DFT results

Calculations on PtSi growth on Si-terminated PtSi(011) (unit cell with b < a < c) by thermal ALD with PtCl2(CO)2 dosed first and SiH4 second (doses: 10 Pa for 2 s then 100 Pa for 10 s, with 5 s purges) with a mean-field microkinetic model on r2SCAN+rVV10//rev-vdW-DF2 (worse than guessing on published processes) (remark: this model missed its lab check; growth from the precursor alone may be false; the model has no sink for the precursor's carbon, so any that stays limits growth; some by-products' volatility is assumed; saturation is unsure, as dense layers rebuild the surface; a dose's limit may be the assumed depth at some temperatures) yield a lowest temperature of the ALD window (scanned from 50 to 400 °C) of 350 °C.
Calculations on a surface O atom (bonded to H and Al, and to Si of the adsorbate; 0.1 Å below the adsorbate-free surface's top heavy atom) beside intact adsorbed SiH2I2 on amorphous Al2O3 with 7.2 OH per nm² (coverage 0.90 per nm²) with HSE06 ΔSCF on r2SCAN+rVV10 geometries (remark: its lab check passed, but had no case like this; one small patch, and a learned potential made the glass; the surface is metastable, as it has a lower form; partly dissociated, with a bond stretched by over 18%; a bond of the surface opens) yield a core-level O 1s binding energy (from the vacuum level of the adsorbate-free surface, calibrated to one measured line) of 538.79 eV and a core-level O 1s binding-energy shift (relative to the substrate's own line) of 2.80 eV.
With DD-PBE0 on HSE06 geometries, we obtain for Si on Ga's site next to a vacancy of Ga in wurtzite GaN in P63mc (charge 0, spin 1, about C1 symmetry, nucleus: Ga with 4 N at 1.93 to 1.95 Å, 3.89 Å from the atom with the most spin, mean of 2 alike) (remark: the ground state is unsure) a quadrupole coupling eQVzz/h of ⁶⁹Ga of 11.7 MHz and a net spin on the atom (in its Voronoi cell) of -0.004 electrons.
With PBE0-D3(BJ)//ωB97X-D3(BJ), we obtain for the gas-phase dissociation GeHMe2 → GeMe2 + H (remark: not checked against measurements; a structure keeps a stray imaginary mode) a bond dissociation energy at 0 K of 2.31 eV.
With r2SCAN+rVV10, we obtain for anatase-type TiO$_2$ containing 1 oxygen vacancy and 2 Ti-site Bi for every 8 formula units (energetically most favorable arrangement found, stress-free cell (P$\bar{1}$)) (remark: not checked against measurements; the anatase cell is probably only metastable) a share of O in the valence band edge of 0.87, a share of Bi in the valence band edge of 0.09, a share of Ti in the conduction band edge of 0.94 and a share of O in the conduction band edge of 0.06.
With rev-vdW-DF2, we obtain for B in place of one Si atom 1.4 Å below the Si-terminated MnP-type RhSi(011) surface (axes b < a < c) a height of B above the clean surface's top atoms of -0.87 Å, a displacement of B from the lattice site of 0.51 Å, a distance from B to the nearest Rh of 2.18 Å, a distance from B to the nearest Si of 2.21 Å, a Bader charge of B of -0.07 e and a largest displacement of a host atom of 0.17 Å.
Calculations on wurtzite GaN with B on 16.7% of the cation sites ((0001) film at -1% biaxial strain, one quasi-random Ga40B8N48 cell, single domain) with DFT (LDA) (remark: not checked against measurements) yield a piezoelectric constant e31 of -0.56 C/m², a piezoelectric constant e15 of -0.33 C/m² and a piezoelectric constant e31,f of a clamped film of -0.47 C/m².
With r2SCAN+rVV10//rev-vdW-DF2, we obtain for the breakup of surface-bound SiClI into surface-bound SiCl and I fragments on (021)-oriented, Si-terminated C49 TiSi$_2$ (crystal axes chosen so that a < c < b) (remark: the same calculation in rev-vdW-DF2 missed its lab check; the saddle is mainly another motion than the bond's breaking) an activation barrier from the adsorbed reactant of 0.29 eV.
With r2SCAN-D4//ωB97X-D3(BJ), we obtain for gaseous Mo(NCMe) (name: (acetonitrile)molybdenum) (remark: not checked against measurements; a ground state's spin is unsure) an adiabatic electron affinity of 0.67 eV and an anion vertical detachment energy of 0.69 eV.
Calculations on a Ga atom (bonded to 4 O at 1.84 to 1.88 Å) in amorphous In-Ga-Zn oxide (In:Ga:Zn = 2:2:1) (defect-free, quenched sample 6) with DFT-r2SCAN (remark: such values missed their lab check; a learned potential made the glass) yield a quadrupole coupling C_Q of ⁷¹Ga of 15.6 MHz and a field-gradient asymmetry η of 0.73.
Calculations on O vacancy near the amorphous HfO$_2$/amorphous InGa$_3$Zn$_2$O$_8$ interface (z = 1.0 Å into a-HfO$_2$ (z = 0 at interface 1), bonding neighbors: 3 Hf) with HISS (remark: one site in one model; includes a wider rearrangement of the stack; a lower structure may be missing; the same calculation in HSE06 missed its lab check) yield an effective correlation energy U (charge +1) of -1.49 eV.
Calculations on the gas-phase dissociative ionization e⁻ + TeEtF → TeEt + F⁺ + 2 e⁻ with r2SCAN-D4//ωB97X-D3(BJ) (remark: not checked against measurements) yield a thermochemical threshold energy at 0 K of 21.08 eV.
Calculations on a vacancy of Hf beside a vacancy of S in free-standing monolayer 1T-HfS2 with dielectric-dependent range-separated hybrid r2SCAN (remark: such values missed their lab check) yield a transition level above valence band (+2/0) of 0.93 eV, a transition level below conduction band (+2/0) of 2.13 eV, a transition level relative to the vacuum level (+2/0) of -6.57 eV, a transition level above valence band (0/-2) of 1.99 eV, a transition level below conduction band (0/-2) of 1.06 eV and a transition level relative to the vacuum level (0/-2) of -5.50 eV.
Calculations on the gas-phase ion-pair formation e⁻ + SiHClBr2 → SiHBr2⁺ + Cl⁻ + e⁻ with r2SCAN-D4//ωB97X-D3(BJ) (remark: not checked against measurements) yield a thermochemical threshold energy at 0 K of 8.67 eV.
With DFT-r2SCAN, we obtain for O vacancy near the amorphous Al$_2$O$_3$/amorphous SiO$_2$ interface (z = 4.5 Å into a-SiO$_2$ (z = 0 at interface 2), bonding neighbors: 2 Si) (remark: one site in one model; shallow levels aren't counted) a stable charge with the Fermi level at the VBM of amorphous Al2O3 of 2 e and a stable charge with the Fermi level at the CBM of amorphous Al2O3 of 0.00 e.
Calculations on the reaction [In(C$_2$H$_6$O$_7$P$_2$)(H$_2$O)$_4$]⁺(aq) ⇌ [In(C$_2$H$_6$O$_7$P$_2$)(OH)(H$_2$O)$_3$](aq) + H⁺(aq) (ligand, in any protonation state: 1-hydroxyethane-1,1-diphosphonate) with r2SCAN-D4/SMD//B3LYP-D4 with no outer waters and a literature proton hydration energy (remark: the same calculation in ωB97M-V/SMD missed its lab check; the method's mean absolute error on like measurements is 4.0 log units) yield a pKa at 25 °C of 1.9.